Q: What does r2SCAN give for GdB2 on diamond(001)?
A: The interface energy per unit area is 3.04 J m⁻².

Task: estimate the r2SCAN result for the IrTe2/GaSb (001) interface.
Answer: interface energy per unit area 0.64 J m⁻²